With SevenNet-l3i5 (machine-learned potential), we obtain for Fe3NiSi [P213] ((001) plane strained biaxially by +3.6%, remaining dimensions unchanged) an energy relative to the unstrained structure of 33.96 meV/atom and an average in-plane stress (σxx + σyy)/2 (tensile > 0) of 12.25 GPa. With PBEsol, we obtain for ordered Sn0.75Ge0.25Te [R3m] (-2.4% [11-20] uniaxial strain) an energy relative to the unstrained structure of 2.869 meV/atom and a longitudinal stress in uniaxial tension (+) or compression (−) of -1.231 GPa. With EAM (force field), we obtain for Ti3Al5 [Pmmm] (+1% biaxial strain parallel to (010)) an energy relative to the unstrained structure of 0.714 meV/atom and an average in-plane stress (σxx + σyy)/2 (tensile > 0) of 0.663 GPa. Calculations on SiO2 [P6222] (-0.75% uniaxial strain along [1-100]) with r²SCAN yield an energy relative to the unstrained structure of 0.373 meV/atom and a longitudinal stress in uniaxial tension (+) or compression (−) of -0.993 GPa. Calculations on CdHgBr2I2 [P-4m2] (+3% biaxial strain parallel to (001)) with PBE+D3(BJ) yield an energy relative to the unstrained structure of 3.280 meV/atom and an average in-plane stress (σxx + σyy)/2 (tensile > 0) of 0.477 GPa. Calculations on ScPb2NbO6 [Amm2] (-0.5% biaxial strain parallel to (001)) with PET-OMAD-S (machine-learned potential) yield an energy relative to the unstrained structure of 0.497 meV/atom and an average in-plane stress (σxx + σyy)/2 (tensile > 0) of -1.182 GPa. Calculations on SnMoS4 [P-6m2] (-1% biaxial strain parallel to (0001)) with PBE+D3(BJ) yield an energy relative to the unstrained structure of 3.133 meV/atom and an average in-plane stress (σxx + σyy)/2 (tensile > 0) of -2.484 GPa. With rigid-ion Morse (force field), we obtain for Ge3SiO8 [C2/m] (+2% uniaxial strain along [001], other dimensions held) an energy relative to the unstrained structure of 4.827 meV/atom and a longitudinal stress in uniaxial tension (+) or compression (−) of 8.256 GPa. With PBE+D3, we obtain for Al4Te2SeS [P3m1] (-3% biaxial strain in the (0001) plane) an energy relative to the unstrained structure of 15.74 meV/atom and an average in-plane stress (σxx + σyy)/2 (tensile > 0) of -3.224 GPa. With MACE-MPA-0 (machine-learned potential), we obtain for rutile tin dioxide [P42/mnm] (+2% biaxial strain parallel to (001)) an energy relative to the unstrained structure of 7.899 meV/atom and an average in-plane stress (σxx + σyy)/2 (tensile > 0) of 4.910 GPa. With PET-OMat-S (machine-learned potential), we obtain for Cd2ZnSeTe2 [Imm2] ([010]–[001] shear strain: +6.75%) an energy relative to the unstrained structure of 9.524 meV/atom and a shear stress component of 1.431 GPa. Calculations on wurtzite GaN [P63mc] (+1.2% biaxial strain in the (0001) plane) with SevenNet-0 (machine-learned potential) yield an energy relative to the unstrained structure of 3.963 meV/atom and an average in-plane stress (σxx + σyy)/2 (tensile > 0) of 4.409 GPa. With r²SCAN+rVV10, we obtain for SnSiTe [P4/nmm] (+1.6% biaxial strain parallel to (001)) (remark: doubtful) an energy relative to the unstrained structure of 5.529 meV/atom. With PBEsol, we obtain for tetragonal lead titanate (+2.4% [100] uniaxial strain) an energy relative to the unstrained structure of 2.999 meV/atom and a longitudinal stress in uniaxial tension (+) or compression (−) of 3.402 GPa. With PET-OMat-S (machine-learned potential), we obtain for ordered Ga0.75Al0.25N [Cm] ((001) plane strained biaxially by +2%, remaining dimensions unchanged) an energy relative to the unstrained structure of 11.61 meV/atom and an average in-plane stress (σxx + σyy)/2 (tensile > 0) of 7.777 GPa. Calculations on In3GaP4 [Amm2] (+2.25% shear strain between [100] and [010]) with MACE-MPA-0 (machine-learned potential) yield an energy relative to the unstrained structure of 0.794 meV/atom and a shear stress component of 0.450 GPa. With LDA, we obtain for SnGe5Se2Te4 [Cm] (+2% uniaxial deformation along [001], cell otherwise fixed) an energy relative to the unstrained structure of 3.625 meV/atom and a longitudinal stress in uniaxial tension (+) or compression (−) of 2.150 GPa. With SevenNet-l3i5+D3(BJ) (machine-learned potential), we obtain for wurtzite copper(I) chloride (-3% [11-20] uniaxial strain) an energy relative to the unstrained structure of 1.115 meV/atom and a longitudinal stress in uniaxial tension (+) or compression (−) of -0.620 GPa. With PBEsol, we obtain for ordered Cd0.25Zn0.75S [Pm] (-0.8% biaxial strain parallel to (100)) an energy relative to the unstrained structure of 1.299 meV/atom and an average in-plane stress (σxx + σyy)/2 (tensile > 0) of -1.093 GPa. Calculations on PbCdTe2 [R-3m] ((0001) plane strained biaxially by +1.5%, remaining dimensions unchanged) with LDA yield an energy relative to the unstrained structure of 4.808 meV/atom and an average in-plane stress (σxx + σyy)/2 (tensile > 0) of 1.728 GPa. With PET-OMAD-S (machine-learned potential), we obtain for Na6S5O [P31m] (+1.2% biaxial strain in the (0001) plane) an energy relative to the unstrained structure of 1.147 meV/atom and an average in-plane stress (σxx + σyy)/2 (tensile > 0) of 0.741 GPa. With PET-MAD-S 1.6 (machine-learned potential), we obtain for TiNiSi2 [P4/mmm] (+0.8% [001] uniaxial strain) an energy relative to the unstrained structure of 0.536 meV/atom and a longitudinal stress in uniaxial tension (+) or compression (−) of 1.723 GPa. With PET-OMat-S (machine-learned potential), we obtain for LaMn2Si2 [I4/mmm] (-1.5% biaxial strain parallel to (001)) an energy relative to the unstrained structure of 3.979 meV/atom and an average in-plane stress (σxx + σyy)/2 (tensile > 0) of -2.499 GPa. With PBE, we obtain for Al4As3PO16 [I-4] (-3% uniaxial strain along [001]) an energy relative to the unstrained structure of 1.938 meV/atom and a longitudinal stress in uniaxial tension (+) or compression (−) of -1.116 GPa. Calculations on Cs3TaO8 [I-42m] (-1.5% biaxial strain parallel to (110)) with r²SCAN yield an energy relative to the unstrained structure of 1.509 meV/atom and an average in-plane stress (σxx + σyy)/2 (tensile > 0) of -0.672 GPa. Calculations on Cs2KInI6 [Fm-3m] ((001) plane strained biaxially by +2.4%, remaining dimensions unchanged) with PBEsol yield an energy relative to the unstrained structure of 4.550 meV/atom and an average in-plane stress (σxx + σyy)/2 (tensile > 0) of 0.640 GPa. Calculations on Si6C5Ge [Cm] (+4.5% shear strain between [100] and [010]) with PET-OMAD-S (machine-learned potential) yield an energy relative to the unstrained structure of 7.308 meV/atom and a shear stress component of 4.469 GPa. With MACE-MPA-0 (machine-learned potential), we obtain for sodium niobate [R3m] (+2.4% biaxial strain parallel to (0001)) an energy relative to the unstrained structure of 10.50 meV/atom and an average in-plane stress (σxx + σyy)/2 (tensile > 0) of 5.165 GPa. With CHGNet 0.3.0 (machine-learned potential), we obtain for tetragonal zirconia ((001) plane strained biaxially by -3.6%, remaining dimensions unchanged) an energy relative to the unstrained structure of 48.81 meV/atom and an average in-plane stress (σxx + σyy)/2 (tensile > 0) of -20.97 GPa. With MACE-MPA-0 (machine-learned potential), we obtain for K5AgS3 [P-62m] (-1.5% biaxial strain in the (0001) plane) an energy relative to the unstrained structure of 2.902 meV/atom and an average in-plane stress (σxx + σyy)/2 (tensile > 0) of -0.971 GPa. Calculations on ordered Hf0.25Zr0.75O2 [Pmm2] (+0.8% biaxial strain parallel to (100)) with PBEsol yield an energy relative to the unstrained structure of 1.115 meV/atom and an average in-plane stress (σxx + σyy)/2 (tensile > 0) of 2.314 GPa. Calculations on InGaSSe [P-6m2] (-3% uniaxial deformation along [0001], cell otherwise fixed) with SevenNet-0+D3(BJ) (machine-learned potential) yield an energy relative to the unstrained structure of 2.996 meV/atom and a longitudinal stress in uniaxial tension (+) or compression (−) of -1.378 GPa.